Calculations on VNi3Ga2 [P4/mmm] with DFT-r2SCAN yield a number of 3d electrons per vanadium atom in filled states of 3.9, a mean energy of the filled vanadium 3d states measured from the Fermi level of -2.10 eV, a number of 3d electrons per nickel atom in filled states of 8.9, a mean energy of the filled nickel 3d states measured from the Fermi level of -2.39 eV, a number of 4s electrons per gallium atom in filled states of 1.1 and a mean energy of the filled gallium 4s states measured from the Fermi level of -7.89 eV.
With r2SCAN+rVV10, we obtain for CrSe3Sn [#148] a number of 3d electrons per chromium atom in filled states of 4.7, a band center ε_3d − E_VBM of occupied Cr states of -2.26 eV, a number of 5s electrons per tin atom in filled states of 1.3, a band center ε_5s − E_VBM of occupied Sn states of -7.79 eV, a number of 5p electrons per tin atom in filled states of 2.2 and a number of 4p electrons per selenium atom in filled states of 4.5.
With DFT-r2SCAN, we obtain for Sr4ZnRe2O12 [R-3m] a number of 3d electrons per zinc atom in filled states of 9.9, a band center ε_3d − E_VBM of occupied Zn states of -3.83 eV, a number of 5d electrons per rhenium atom in filled states of 3.8, a band center ε_5d − E_VBM of occupied Re states of -5.15 eV, a number of 2p electrons per oxygen atom in filled states of 5.0 and a band center ε_2p − E_VBM of occupied O states of -2.34 eV.
With r2SCAN+rVV10, we obtain for Br5CdInSn [#15] a number of 4d electrons per cadmium atom in filled states of 10, a band center ε_4d − E_VBM of occupied Cd states of -8.19 eV, a number of 5s electrons per indium atom in filled states of 2.0, a band center ε_5s − E_VBM of occupied In states of -2.38 eV, a number of 5p electrons per indium atom in filled states of 0.8 and a number of 5s electrons per tin atom in filled states of 2.0.
With DFT-r2SCAN, we obtain for AsKO6Te [#149] a number of 5s electrons per tellurium atom in filled states of 0.8, a band center ε_5s − E_VBM of occupied Te states of -9.17 eV, a number of 5p electrons per tellurium atom in filled states of 1.3, a band center ε_5p − E_VBM of occupied Te states of -4.73 eV, a number of 2p electrons per oxygen atom in filled states of 5.0 and a band center ε_2p − E_VBM of occupied O states of -1.87 eV.
Calculations on Th6C3N2H [C2/m] with DFT-r2SCAN yield a number of 6d electrons per thorium atom in filled states of 2.3, a mean energy of the filled thorium 6d states measured from the Fermi level of -2.53 eV, a number of 5f electrons per thorium atom in filled states of 0.5, a mean energy of the filled thorium 5f states measured from the Fermi level of -2.13 eV, a number of 2p electrons per carbon atom in filled states of 3.1 and a mean energy of the filled carbon 2p states measured from the Fermi level of -2.11 eV.
Calculations on Hf3Ni4Sb2As2 [I-42m] with DFT-r2SCAN yield a number of 5d electrons per hafnium atom in filled states of 3.1, a band center ε_5d − E_VBM of occupied Hf states of -2.77 eV, a number of 3d electrons per nickel atom in filled states of 8.9, a band center ε_3d − E_VBM of occupied Ni states of -2.12 eV, a number of 5s electrons per antimony atom in filled states of 1.5 and a band center ε_5s − E_VBM of occupied Sb states of -10.22 eV.
With DFT-r2SCAN, we obtain for La2PdPtZn4 [#38] a number of 5d electrons per platinum atom in filled states of 9.1, a mean energy of the filled platinum 5d states measured from the Fermi level of -3.53 eV, a number of 3d electrons per zinc atom in filled states of 10 and a mean energy of the filled zinc 3d states measured from the Fermi level of -7.32 eV.
With DFT-r2SCAN, we obtain for Ag6CaSn2 [#123] a number of 4d electrons per silver atom in filled states of 9.9, a mean energy of the filled silver 4d states measured from the Fermi level of -4.88 eV, a number of 5s electrons per tin atom in filled states of 1.5, a mean energy of the filled tin 5s states measured from the Fermi level of -7.71 eV, a number of 5p electrons per tin atom in filled states of 3.5 and a mean energy of the filled tin 5p states measured from the Fermi level of -2.71 eV.
Calculations on CdCm6Si2S14 [#143] with DFT-r2SCAN yield a number of 3p electrons per sulfur atom in filled states of 4.7 and a band center ε_3p − E_VBM of occupied S states of -2.22 eV.
With r2SCAN+U, we obtain for AcCrMoO6 [P312] a number of 3d electrons per chromium atom in filled states of 4.1, a band center ε_3d − E_VBM of occupied Cr states of -2.25 eV, a number of 6d electrons per actinium atom in filled states of 0.9, a band center ε_6d − E_VBM of occupied Ac states of -4.09 eV, a number of 5f electrons per actinium atom in filled states of 0.4 and a band center ε_5f − E_VBM of occupied Ac states of -3.36 eV.
With r2SCAN+U, we obtain for CrMn3O6 [#148] a number of 3d electrons per manganese atom in filled states of 4.9, a band center ε_3d − E_VBM of occupied Mn states of -4.04 eV, a number of 3d electrons per chromium atom in filled states of 4.1, a band center ε_3d − E_VBM of occupied Cr states of -2.82 eV, a number of 2p electrons per oxygen atom in filled states of 5.1 and a band center ε_2p − E_VBM of occupied O states of -4.04 eV.
With DFT-r2SCAN, we obtain for LiAsF6·H2O [#74] a number of 1s electrons per hydrogen atom in filled states of 0.3, a band center ε_1s − E_VBM of occupied H states of -5.32 eV, a number of 4s electrons per arsenic atom in filled states of 0.6, a band center ε_4s − E_VBM of occupied As states of -9.31 eV, a number of 4p electrons per arsenic atom in filled states of 0.9 and a band center ε_4p − E_VBM of occupied As states of -5.51 eV.
Calculations on ordered Cs0.75K0.25I [#65] with r2SCAN+rVV10 yield a number of 5p electrons per cesium atom in filled states of 6.0, a band center ε_5p − E_VBM of occupied Cs states of -6.84 eV, a number of 3p electrons per potassium atom in filled states of 6.0, a band center ε_3p − E_VBM of occupied K states of -12.40 eV, a number of 5p electrons per iodine atom in filled states of 5.8 and a band center ε_5p − E_VBM of occupied I states of -0.39 eV.
With DFT-r2SCAN, we obtain for ordered Hf3In0.5Ga0.5 [#123] a number of 4s electrons per gallium atom in filled states of 1.1, a mean energy of the filled gallium 4s states measured from the Fermi level of -7.05 eV, a number of 4p electrons per gallium atom in filled states of 2.5 and a mean energy of the filled gallium 4p states measured from the Fermi level of -2.75 eV.
With r2SCAN+rVV10, we obtain for C13H16N4O2 [#2] a number of 2p electrons per nitrogen atom in filled states of 3.9 and a band center ε_2p − E_VBM of occupied N states of -4.83 eV.
With DFT-r2SCAN, we obtain for γ-BrCu [#216] a number of 3d electrons per copper atom in filled states of 9.9, a band center ε_3d − E_VBM of occupied Cu states of -1.38 eV, a number of 4p electrons per bromine atom in filled states of 5.5 and a band center ε_4p − E_VBM of occupied Br states of -4.91 eV.
With r2SCAN+rVV10, we obtain for C10H11BrClNO3 [#4] a number of 2p electrons per nitrogen atom in filled states of 3.6, a band center ε_2p − E_VBM of occupied N states of -3.90 eV, a number of 4p electrons per bromine atom in filled states of 5.0, a band center ε_4p − E_VBM of occupied Br states of -1.94 eV, a number of 3p electrons per chlorine atom in filled states of 5.1 and a band center ε_3p − E_VBM of occupied Cl states of -2.97 eV.
With DFT-r2SCAN, we obtain for AgKO4S [#159] a number of 2p electrons per oxygen atom in filled states of 4.9 and a band center ε_2p − E_VBM of occupied O states of -3.51 eV.
With DFT-r2SCAN, we obtain for Ca3Mg2Rh [#15] a number of 4d electrons per rhodium atom in filled states of 9.0 and a mean energy of the filled rhodium 4d states measured from the Fermi level of -1.91 eV.
Calculations on InO4Rb2Tl [#10] with DFT-r2SCAN yield a number of 4p electrons per rubidium atom in filled states of 5.9, a band center ε_4p − E_VBM of occupied Rb states of -10.11 eV, a number of 6s electrons per thallium atom in filled states of 0.8, a band center ε_6s − E_VBM of occupied Tl states of -4.87 eV, a number of 6p electrons per thallium atom in filled states of 0.8 and a band center ε_6p − E_VBM of occupied Tl states of -2.31 eV.
With DFT-r2SCAN, we obtain for Cu2Si3Zr2 [#63] a number of 4d electrons per zirconium atom in filled states of 3.3, a mean energy of the filled zirconium 4d states measured from the Fermi level of -2.86 eV, a number of 3d electrons per copper atom in filled states of 9.7, a mean energy of the filled copper 3d states measured from the Fermi level of -4.32 eV, a number of 3p electrons per silicon atom in filled states of 3.1 and a mean energy of the filled silicon 3p states measured from the Fermi level of -4.37 eV.
Calculations on IrLa4NSe2 [#10] with r2SCAN+rVV10 yield a number of 5d electrons per lanthanum atom in filled states of 1.8, a mean energy of the filled lanthanum 5d states measured from the Fermi level of -2.94 eV, a number of 4f electrons per lanthanum atom in filled states of 0.2, a mean energy of the filled lanthanum 4f states measured from the Fermi level of -2.56 eV, a number of 5d electrons per iridium atom in filled states of 8.0 and a mean energy of the filled iridium 5d states measured from the Fermi level of -2.92 eV.
Calculations on Cu2P2Y [#164] with DFT-r2SCAN yield a number of 4d electrons per yttrium atom in filled states of 2.2, a number of 3d electrons per copper atom in filled states of 9.7, a mean energy of the filled copper 3d states measured from the Fermi level of -3.09 eV, a number of 3p electrons per phosphorus atom in filled states of 4.1 and a mean energy of the filled phosphorus 3p states measured from the Fermi level of -3.27 eV.
With r2SCAN+rVV10, we obtain for GdYCBr2 [P3m1] a number of 5d electrons per gadolinium atom in filled states of 1.9, a number of 4f electrons per gadolinium atom in filled states of 7.1, a band center ε_4f − E_VBM of occupied Gd states of -3.91 eV, a number of 4d electrons per yttrium atom in filled states of 1.8, a number of 2p electrons per carbon atom in filled states of 3.4 and a band center ε_2p − E_VBM of occupied C states of -0.58 eV.
With DFT-r2SCAN, we obtain for TcTi [#221] a number of 3d electrons per titanium atom in filled states of 2.9, a mean energy of the filled titanium 3d states measured from the Fermi level of -1.77 eV, a number of 4d electrons per technetium atom in filled states of 6.3 and a mean energy of the filled technetium 4d states measured from the Fermi level of -1.97 eV.
With r2SCAN+rVV10, we obtain for C13H15N3O2S [P-1] a number of 2p electrons per nitrogen atom in filled states of 3.6, a band center ε_2p − E_VBM of occupied N states of -3.02 eV, a number of 3p electrons per sulfur atom in filled states of 1.6 and a band center ε_3p − E_VBM of occupied S states of -6.90 eV.
With r2SCAN+rVV10, we obtain for CuHfSnS3 [Pmma] a number of 3p electrons per sulfur atom in filled states of 4.7 and a mean energy of the filled sulfur 3p states measured from the Fermi level of -4.48 eV.
With r2SCAN+rVV10, we obtain for La4PtSTe2 [#10] a number of 5d electrons per lanthanum atom in filled states of 2.1, a mean energy of the filled lanthanum 5d states measured from the Fermi level of -2.76 eV, a number of 4f electrons per lanthanum atom in filled states of 0.2, a mean energy of the filled lanthanum 4f states measured from the Fermi level of -2.59 eV, a number of 5d electrons per platinum atom in filled states of 8.8 and a mean energy of the filled platinum 5d states measured from the Fermi level of -3.65 eV.
Calculations on Ge2IrLaRh [#129] with DFT-r2SCAN yield a number of 5d electrons per lanthanum atom in filled states of 2.1, a mean energy of the filled lanthanum 5d states measured from the Fermi level of -2.83 eV, a number of 4f electrons per lanthanum atom in filled states of 0.2, a mean energy of the filled lanthanum 4f states measured from the Fermi level of -1.92 eV, a number of 4d electrons per rhodium atom in filled states of 8.4 and a mean energy of the filled rhodium 4d states measured from the Fermi level of -2.79 eV.
Calculations on AuSc2Zn3 [#69] with DFT-r2SCAN yield a number of 3d electrons per scandium atom in filled states of 2.1, a mean energy of the filled scandium 3d states measured from the Fermi level of -1.90 eV, a number of 5d electrons per gold atom in filled states of 9.6, a mean energy of the filled gold 5d states measured from the Fermi level of -5.13 eV, a number of 3d electrons per zinc atom in filled states of 9.9 and a mean energy of the filled zinc 3d states measured from the Fermi level of -7.39 eV.
With r2SCAN+U+rVV10, we obtain for AgCl5FeNa [#15] a number of 4d electrons per silver atom in filled states of 9.9, a band center ε_4d − E_VBM of occupied Ag states of -1.53 eV, a number of 3d electrons per iron atom in filled states of 5.8, a band center ε_3d − E_VBM of occupied Fe states of -6.08 eV, a number of 3p electrons per chlorine atom in filled states of 5.6 and a band center ε_3p − E_VBM of occupied Cl states of -2.27 eV.